When BaCa2LaIn4 [R-3m] is calculated with r2SCAN, the unscreened Drude plasma energy is 3.96 eV, the energy of the lowest-lying plasmon is 9.97 eV, the negative of the ratio of the real to the imaginary part of the permittivity at 633 nm is 0.37, the αs (opaque sample) is 37 %, the visible light transmittance of a 10 nm film is 25 % and the width of the photon-energy range with hyperbolic dispersion is 0.00 eV.

We ran r2SCAN on Ba6O3NF2 [C2/m, monoclinic] and found that its unscreened Drude plasma energy is 2.74 eV, its minimum principal-axis bare plasma energy ħω_p,min is 2.66 eV, its energy of the lowest-lying plasmon is 1.39 eV, its transparency bandwidth above the plasmon resonance is 0.74 eV, its αs (opaque sample) is 71 % and its visible light transmittance of a 10 nm film is 88 %.

When Ti4Nb3Mo4 [C2/m, monoclinic] is calculated with r2SCAN, the unscreened Drude plasma energy is 3.99 eV, the minimum principal-axis bare plasma energy ħω_p,min is 3.27 eV, the energy of the lowest-lying plasmon is 10.36 eV, the negative of the ratio of the real to the imaginary part of the permittivity at 633 nm is 0.22, the αs (opaque sample) is 34 % and the visible light transmittance of a 10 nm film is 19 %.

When La5Ni6Al11 [Cmmm] is calculated with r2SCAN, the unscreened Drude plasma energy is 2.30 eV, the minimum principal-axis bare plasma energy ħω_p,min is 1.51 eV, the energy of the lowest-lying plasmon is 13.85 eV, the negative of the ratio of the real to the imaginary part of the permittivity at 633 nm is 0.08, the αs (opaque sample) is 40 % and the visible light transmittance of a 10 nm film is 19 %.

When Ca2CuP [Amm2, orthorhombic] is calculated with r2SCAN, the unscreened Drude plasma energy is 1.49 eV, the minimum principal-axis bare plasma energy ħω_p,min is 1.06 eV, the energy of the lowest-lying plasmon is 13.12 eV, the αs (opaque sample) is 62 %, the visible light transmittance of a 10 nm film is 40 % and the width of the photon-energy range with hyperbolic dispersion is 0.00 eV.

We ran r2SCAN on MgAuIn2 [Cmcm, orthorhombic] and found that its unscreened Drude plasma energy is 5.85 eV, its minimum principal-axis bare plasma energy ħω_p,min is 4.94 eV, its energy of the lowest-lying plasmon is 11.07 eV, its negative of the ratio of the real to the imaginary part of the permittivity at 633 nm is 0.45, its αs (opaque sample) is 28 % and its visible light transmittance of a 10 nm film is 12 %.

We ran r2SCAN on CaCu3In2 [Cmcm, orthorhombic] and found that its unscreened Drude plasma energy is 4.77 eV, its minimum principal-axis bare plasma energy ħω_p,min is 4.38 eV, its energy of the lowest-lying plasmon is 11.27 eV, its negative of the ratio of the real to the imaginary part of the permittivity at 633 nm is 0.47, its αs (opaque sample) is 28 % and its visible light transmittance of a 10 nm film is 23 %.

We ran r2SCAN on LiCu3MnS4 [P-43m, cubic] and found that its unscreened Drude plasma energy is 1.79 eV, its energy of the lowest-lying plasmon is 1.33 eV, its transparency bandwidth above the plasmon resonance is 0.00 eV, its αs (opaque sample) is 72 %, its visible light transmittance of a 10 nm film is 76 % and its ⟨ε2^inter⟩ (800–2500 nm) is 5.6.

We ran r2SCAN on Sr2Cu4ZnGe3 [P-4m2] and found that its unscreened Drude plasma energy is 4.88 eV, its minimum principal-axis bare plasma energy ħω_p,min is 4.10 eV, its energy of the lowest-lying plasmon is 13.42 eV, its negative of the ratio of the real to the imaginary part of the permittivity at 633 nm is 0.57, its αs (opaque sample) is 36 % and its visible light transmittance of a 10 nm film is 37 %.

We ran r2SCAN on YbRhIn [Pnma, orthorhombic] and found that its unscreened Drude plasma energy is 3.15 eV, its minimum principal-axis bare plasma energy ħω_p,min is 2.79 eV, its energy of the lowest-lying plasmon is 12.82 eV, its negative of the ratio of the real to the imaginary part of the permittivity at 633 nm is 0.31, its αs (opaque sample) is 38 % and its visible light transmittance of a 10 nm film is 27 %.

We ran r2SCAN on CaTiPt [P4/nmm, tetragonal] and found that its unscreened Drude plasma energy is 3.41 eV, its minimum principal-axis bare plasma energy ħω_p,min is 1.96 eV, its energy of the lowest-lying plasmon is 11.84 eV, its negative of the ratio of the real to the imaginary part of the permittivity at 633 nm is 0.05, its αs (opaque sample) is 53 % and its visible light transmittance of a 10 nm film is 39 %.

We ran r2SCAN on LaMg5Ag2 [Immm] and found that its unscreened Drude plasma energy is 5.12 eV, its minimum principal-axis bare plasma energy ħω_p,min is 4.44 eV, its energy of the lowest-lying plasmon is 10.25 eV, its negative of the ratio of the real to the imaginary part of the permittivity at 633 nm is 1.2, its αs (opaque sample) is 28 % and its visible light transmittance of a 10 nm film is 35 %.